{"formula": "LiLa3B2O8", "sg": "P-3m1", "xc": "r²SCAN", "hole effective mass in the ab plane [m₀]": 4.4, "effective mass of holes in the c direction [m₀]": 1.7}
{"formula": "tetragonal Ag1 Al1 O4 Zn2", "sg": "I-42m", "xc": "HSE06", "theoretical bandgap energy [eV]": 1.92}
{"formula": "monoclinic O17 Rb4 Si4 U3", "sg": "C2/m", "xc": "r2SCAN+U", "net magnetic moment μ [μ_B/atom]": 0.00}
{"formula": "monoclinic B2 Ga2 O7 Rb2", "sg": "P2_1/c", "xc": "r²SCAN", "theoretical bandgap energy [eV]": 4.44}
{"formula": "orthorhombic Ce1 Ga1 Pd2", "sg": "Pnma", "xc": "r²SCAN", "magnitude of CQ(Ga) [MHz]": 23.5, "highest Ga NQR frequency [MHz]": 11.7}
{"formula": "monoclinic Ga3 Ge2 La2", "sg": "C2/m", "xc": "r²SCAN", "real part of the dielectric constant at a wavelength of 633 nm": 7.7, "imaginary part of the relative permittivity at 633 nm": 23}
{"formula": "monoclinic Sc2 Te3", "sg": "C2/c", "expt.": "Sc2 Te3 (phase not stated): density 5.29 g/cm³", "xc": "r2SCAN+rVV10", "G [GPa]": 30.0, "Young's modulus E [GPa]": 73.4, "Poisson's ratio": 0.22, "D_calc [g/cm3]": 5.28, "bulk modulus (K) [GPa]": 43.9, "elastic anisotropy index Aᵁ": 0.39}
{"formula": "12R-Rb2LiFeF6", "sg": "R-3m", "xc": "r2SCAN + SOC", "magnetocrystalline anisotropy constant [MJ/m³]": -0.057, "MCA energy [meV per magnetic atom]": -0.050}
{"formula": "monoclinic Cu1 Mg1 O12 P4", "sg": "C2/c", "xc": "r²SCAN", "K/G": 1.61, "P-wave velocity VP [km/s]": 6.19, "transverse speed of sound [km/s]": 3.61, "Debye sound velocity vD [km/s]": 4.00, "Debye temperature (ΘD) [K]": 526, "theoretical minimum κL [W m⁻¹ K⁻¹]": 1.5}
{"formula": "monoclinic F8 Na2 Rb1 Zr1", "sg": "P2/m", "xc": "r²SCAN", "electron effective mass mn* (density of states) [m₀]": 15, "NC (300 K) [cm^-3]": 1.4e+21, "energy distance to the next-lowest conduction band with the same spin orientation [eV]": 4.86, "hole DOS effective mass [m₀]": 24, "Nv at 300 K [cm^-3]": 2.9e+21, "ΔE to next VB (same spin) [eV]": 0.16}
{"formula": "monoclinic Ac2 Cs2 Np1 S6", "sg": "C2/m", "xc": "HSE06", "theoretical bandgap energy [eV]": 2.82}
{"formula": "Ba4SnBi", "sg": "I41/amd", "xc": "r²SCAN", "elastic tensor component C11 [GPa]": 44.4, "elastic tensor component C12 [GPa]": 11.3, "elastic tensor component C13 [GPa]": 11.0, "elastic tensor component C33 [GPa]": 44.8, "elastic tensor component C44 [GPa]": 7.2, "elastic tensor component C66 [GPa]": 7.0}